{"compound": "Ir1 O4 Rh1", "space_group": "Cmmm, no. 65", "system": "[100]–[001] shear strain: +2.25%", "method": "r²SCAN", "DOS within ~0.2 eV of E_F [states/eV per atom]": 0.514, "elastic strain energy [meV per atom]": 2.073, "stress in shear [GPa]": 2.781}
{"compound": "Cd1 Mn1 Te2", "space_group": "P3̄m1, no. 164", "method": "GGA-PBEsol", "DOS within ~0.2 eV of E_F [states/eV per atom]": 0.432, "average electron speed at the Fermi level [10⁵ m/s]": 3.765, "near-E_F spin polarization [%]": -5.69, "maximum site-projected spin moment [μB]": 4.108}
{"compound": "Ge1 O4 Sn1", "space_group": "P2₁/c, no. 14", "method": "GGA-PBE", "hole effective mass (harmonic mean over directions) [m0]": 1.508}
{"compound": "Cd2 Mg1 S3", "space_group": "Imm2, no. 44", "method": "SCAN", "computed E_gap [eV]": 2.20}
{"compound": "Hf5S2Se8", "space_group": "P-3m1", "system": "+3% biaxial strain in the (0001) plane, other dimensions held", "method": "HSE06@PBE", "computed lowest direct bandgap [eV]": 2.149}
{"compound": "Co1 O14 P4 V2", "space_group": "P1̄, no. 2", "method": "PBE+U", "maximum site-projected spin moment [μB]": 2.780}
{"compound": "barium titanium selenide", "space_group": "Amm2, no. 38", "method": "MACE-MPA-0 (machine-learned potential)", "shear modulus (VRH average) [GPa]": 12.05, "E_Hill [GPa]": 32.73}
{"compound": "Ni6 O8 Pb1", "space_group": "I4/m, no. 87", "method": "PBE+U", "formation energy from the elements [eV per atom]": -0.98}
{"compound": "cubic perovskite CaMoO₃", "space_group": "Pm3̄m, no. 221", "method": "GGA-PBEsol", "softest optical mode frequency at q = 0 (negative if unstable) [cm⁻¹]": -37.41}
{"compound": "Cu2ZnSnSe4", "space_group": "I-42m", "system": "+1.5% biaxial strain in the (100) plane", "method": "HSEsol", "computed lowest direct bandgap [eV]": 0.332, "lab value": "unstrained Cu2ZnSnSe4 (kesterite, I-4): band gap 1.0 eV (approximate value)"}
{"compound": "O6 Se2 Sn1", "space_group": "Pa3̄, no. 205", "system": "+0.75% [001] uniaxial strain", "method": "HSE06@PBE", "computed lowest direct bandgap [eV]": 4.720}
{"compound": "O6 Pb2 Sn1 Ti1", "space_group": "Fm3̄m, no. 225", "system": "+2% [110] uniaxial strain", "method": "MACE-MPA-0 (machine-learned potential)", "elastic strain energy [meV per atom]": 0.962, "applied uniaxial stress (σ > 0 for tension) [GPa]": 2.275}
{"compound": "MgCd2HgSe4", "space_group": "Pmm2", "system": "-3% uniaxial strain along [010]", "method": "GLLB-SC", "remark": "doubtful", "hole effective mass (harmonic mean over directions) [m0]": 0.288}
{"compound": "Al6 Nb1 Ti1", "space_group": "Cmmm, no. 65", "method": "GGA-PBE", "cell length a [Å]": 5.440, "unit-cell parameter b [Å]": 8.644, "unit cell dimension c [Å]": 5.440, "ρ [g/cm3]": 3.929, "mean nearest-neighbor separation [Å]": 2.714, "minimum first-shell distance around Nb [Å]": 2.720}
{"compound": "Co1 Ru7", "space_group": "Amm2, no. 38", "system": "-1% [001] uniaxial strain", "method": "GGA-PBEsol", "computed E_gap [eV]": 0.00}
{"compound": "Pb3 Se2 Sn1 Te2", "space_group": "C2/m, no. 12", "method": "PET-OMAD-S (machine-learned potential)", "shear modulus (VRH average) [GPa]": 22.43, "E_Hill [GPa]": 57.53, "Poisson's ratio (Voigt–Reuss–Hill average)": 0.282, "v_L (polycrystal) [km/s]": 3.058, "S-wave velocity of the polycrystalline material [km/s]": 1.685, "Debye characteristic temperature from elastic data [K]": 179.3}
{"compound": "Hf1 O8 Si2 Sn1", "space_group": "P3, no. 143", "system": "pressure: 4 GPa", "method": "r²SCAN", "V/N [Å3/atom]": 18.1}
{"compound": "S8 Sn1 Ta3", "system": "freestanding sheet, lattice fixed to that of Ti₃SnS₈", "method": "r²SCAN", "electron work function [eV]": 5.12}
{"compound": "Nb1 Se4 W1", "system": "freestanding sheet, under an in-plane biaxial strain of +1%", "method": "GGA-PBE", "electron work function [eV]": 5.34}
{"compound": "Ag1 Cu1 In1 Sn1", "space_group": "Pm, no. 6", "method": "GGA-PBEsol", "DOS within ~0.2 eV of E_F [states/eV per atom]": 0.367}
{"compound": "yttrium orthoaluminate", "space_group": "R3m, no. 160", "system": "lattice fixed to that of ScAlO₃", "method": "r²SCAN", "conduction-band effective mass [m0]": 0.76}
{"compound": "α-magnesium hydride", "system": "pressure: 4 GPa", "method": "r²SCAN", "conduction-band effective mass [m0]": 0.52}
{"compound": "Br6 Cs3 Lu1", "space_group": "Fm3̄m, no. 225", "method": "r²SCAN", "formation energy from the elements [eV per atom]": -2.18}
{"compound": "Ga1 Nb1 Se4", "space_group": "P2/m, no. 10", "system": "under biaxial strain of +1.6% in the (100) plane", "method": "PBE+D2", "DOS within ~0.2 eV of E_F [states/eV per atom]": 0.355}